First-principles data

| Crystal | Space group | System | Method | Remark | Result | experiment |
|---|---|---|---|---|---|---|
| AcNbO4 | I41/a | - | hybrid DFT (HSE06) | - | computed energy gap 6.04 eV | - |
| YAu | Cmcm | (101) facet | r2SCAN+rVV10 | - | γ_surf 1.29 J/m2 | - |
| Ti4V3 | P21/m | - | DFT-PBEsol | - | computed energy gap 0.00 eV | - |
| YNbSi | P4/nmm | - | DFT-PBEsol | - | crystallographic density D_x 5.75 g/cm³; decomposition energy (negative if stable) -12 meV per atom; density of states at the Fermi energy 0.65 per eV per atom | - |
| Ti3InB | Pm-3m | - | DFT (r2SCAN) | - | maximum local magnetic moment 0.20 Bohr magnetons; μ_0M 0.00 T; absolute value of the spin polarization at E_F 0.00 %; energy of the lowest non-ferromagnetic order relative to the ferromagnetic state -7 meV per magnetic atom | - |
| Mg3SeS2 | P-3m1 | - | DFT (r2SCAN) | - | bulk modulus K 75 GPa | - |
| Sc3SbTe3 | P21/m | - | r2SCAN+rVV10 | - | atomic volume 28.6 Å^3/atom | - |
| BaPb2Cl6 | P-31m | (10-11) facet | r2SCAN+rVV10 | - | electron affinity (semilocal DFT) 2.80 eV; VBM depth below vacuum (semi-local functional) 6.80 eV | - |
| Hf20BC4N15 | R3m | no spin | DFT (r2SCAN) | - | computed energy gap 0.00 eV | - |
| perovskite LuGaO3 | Pnma | (112) surface | DFT (r2SCAN) | - | γ_surf 1.49 J/m2 | - |
| Co5Al6 | P-3m1 | (0001) facet | RPBE | on (0001), next to Al and Co | RPBE activation energy for N2 dissociation from the gas phase 1.26 eV; RPBE energy barrier for N2 dissociation from the molecularly adsorbed state 1.82 eV; RPBE transition-state energy for N2 dissociation 1.26 eV; RPBE dissociative adsorption energy of N2 (adjacent fragments) 0.33 eV | - |
| CsSbClF3 | Pbca | - | DFT (r2SCAN) | - | crystallographic density D_x 4.08 g/cm³; decomposition energy (negative if stable) 11 meV per atom; cohesive energy 3.64 eV atom⁻¹ | CsSbClF3 (I-42m): density = 3.98 g/cm³ (single crystal) |
| VCu2 | Cmme | - | DFT (r2SCAN) | - | formation energy per atom 0.01 eV atom⁻¹ | - |
| MgHg2Se2S | Cmc21 | (100) surface | r2SCAN+rVV10 | - | ionization potential 6.18 eV | - |
| Cu2GaS3 | Cc | - | DFT (r2SCAN) | - | atomic volume 18.2 Å^3/atom | - |
| Sn3S | Pmm2 | - | r2SCAN+rVV10 | - | atomic volume 26.6 Å^3/atom | - |
| AgTaO3 | R-3c | (01-15) facet | DFT (r2SCAN) | - | ionization potential 6.10 eV | - |
| alpha-PbBiVO5 | - | (100) facet | DFT (r2SCAN) | - | γ_surf 0.32 J/m2 | - |
| As8Te3S9 | P-1 | - | HSE06+D3 | - | net magnetic moment μ 0.00 μB per atom | - |
| rhombohedral In2O3 | - | - | DFT (r2SCAN) | - | bulk modulus K 176 GPa | bulk modulus = 215.1 GPa (hexagonal) |
| Ir3Si | I4/mcm | - | DFT-PBEsol | - | G-modulus 128 GPa; Young modulus 341 GPa | - |
| SiO2 | Ibam | Bi-for-Si substitution | r2SCAN, against HSE06's band edges | - | acceptor level above the VBM 3.49 eV; deepest defect level measured from the nearest band edge 3.49 eV; peak emission energy E_em of the defect 3.06 eV; classical carrier capture barrier ΔE_b 2.18 eV | - |
| InVO4-I | - | - | G0W0 with spin-orbit coupling | - | computed energy gap 5.25 eV | - |
| Cr2Rh3 | I4/mmm | (107) surface | DFT (r2SCAN) | - | work function Φ 4.43 eV | - |